DFT results

We ran r2SCAN0 on RbLi₄F₅ (Cmcm) and found that its formation enthalpy is -3.15 eV atom⁻¹.
We ran PBE on YMgCu₄ (F-43m) and found that its bulk modulus B0 is 93 GPa.
We ran r2SCAN on beta-LaSc₃(BO₃)₄ (R32) and found that its formation enthalpy is -3.30 eV atom⁻¹.
We ran HSE06 on KPdRhF₆ (P4mm) and found that its volume is 15.8 A^3/atom.